First-principles data

At the RPBE//r2SCAN+rVV10 level, the initially clean (100) surface of TiN after 2.8 N per nm² have each been replaced by 3 F (surface area of 0.71 nm² per cell) (remark: a rebuilt layer, which a real surface needn't reach) shows a surface work function of 3.60 eV and a work function shift with respect to the unmodified surface of 0.96 eV.
At the PBEsol on HSE06 geometries level, As on Si's site next to interstitial F in α-quartz SiO2 (P3221) (charge +1, spin 1/2, about C1 symmetry) shows an integrated spin density summed over all As sites of 0.00 electrons, an integrated spin density summed over all F sites of 0.47 electrons, an integrated spin density summed over all O sites of 0.53 electrons and an integrated spin density summed over all Si sites of 0.00 electrons.
According to RPBE//rev-vdW-DF2, (CH3)2NNH2* on the Mo/N-terminated β-Mo2N(001) surface (remark: the same calculation in rev-vdW-DF2 missed its lab check) has an Ead (negative = bound) of -0.53 eV and an energy of formation from CH4(g), NH3(g) and H2(g) of 3.38 eV.
According to r2SCAN+rVV10, wurtzite Al0.75Sc0.25N co-doped with Mg (8.33% of cation sites) and Ti (8.33% of cation sites) (σ = 0, monodomain, single SQS configuration, Al28Sc12Ti4Mg4N48) (remark: not checked against measurements) has a stiffness coefficient C11 of 304 GPa, a stiffness coefficient C12 of 148 GPa, a stiffness coefficient C13 of 132 GPa, a stiffness coefficient C33 of 199 GPa and a stiffness coefficient C44 of 101 GPa.
At the RPBE//r2SCAN+rVV10 level, the reaction 1/2 H2(g) → H(surface) on initially bare Pt(111), after adsorbing 15.0 H per nm² (0.80 nm² cell) (remark: r2SCAN+rVV10 missed its lab check; a rebuilt layer, which a real surface needn't reach; r2SCAN+rVV10's magnetism here may be an artefact) shows an average ΔE of reaction over the coverage range from zero to the present coverage of -0.26 eV and a mean reaction energy between 11.2 nm⁻² and this coverage of -0.26 eV.
According to RPBE on r2SCAN geometries, Al on Ru's site in amorphous Ru50Zr50 (mean over sites) (remark: not checked against measurements; a learned potential made the glass; sites were chosen for an easy hop of the host's atom) has a ΔE‡ for the hop into a neighboring Ru vacancy of 1.20 eV.
At the PBEsol on rescaled r2SCAN geometries level, a suspended (0001)-oriented film, 0.86 nm in thickness, of Os (P63/mmc) (thickness of 4 atomic planes) (remark: this method missed its lab check on elements' work functions) shows a Φ of 5.43 eV.
At the LAK on r2SCAN geometries level, an O atom (bonded to 2 In and 1 Ga; 2.92 Å from the defect) at interstitial H (charge -1; as H on metal; nearest metals Ga at 1.8 Å, In at 2.1 Å, Zn at 2.6 Å, Zn at 2.7 Å and In at 3.0 Å) in amorphous indium gallium zinc oxide with an atomic ratio of In:Ga:Zn = 2:1:1 (remark: such values missed their lab check; a learned potential made the glass; usually not the lowest form at this charge) shows a ¹⁷O quadrupolar coupling constant C_Q of 3.52 MHz.
At the r2SCAN+rVV10 level, ZrO2 in the tetragonal P42/nmc structure with Gd replacing 6.25% of the cations, charge-balanced by vacancies on 1.56% of the O sites (in-plane lattice fixed to the polar phase's (001) plane at +2% biaxial strain, most stable orientation of this phase, one Zr30Gd2O63 special quasirandom structure) (remark: this method missed its lab check; the tetragonal cell is distorted, and is tetragonal only on average) shows an energy above the polar Pca2_1 film of 6.3 meV per formula unit.
According to r2SCAN-D4//ωB97X-D3(BJ), gaseous Ni(dmamp) (name: (1-dimethylamino-2-methyl-2-propoxo)nickel) (remark: not checked against measurements) has a first vertical ionization energy of 6.28 eV, an ionization energy (adiabatic) of 6.09 eV and an EA (vertical) of 0.36 eV.
According to DFT (PBEsol), Pt at a substitutional site (PtCu) in Cu (remark: this method missed its lab check) has a one third of the trace of the isotropic elastic dipole tensor, Tr(P)/3 (positive if the defect expands the lattice) of 4.9 eV.
According to ωB97M-V//ωB97X-D3(BJ), gaseous MoCl4(PMe3)2 (name: tetrachlorobis(trimethylphosphine)molybdenum) has a cation relaxation energy (E_relaxed − E_neutral geometry) of -0.64 eV and an anion energy change on optimisation from the neutral molecule's geometry of -0.35 eV.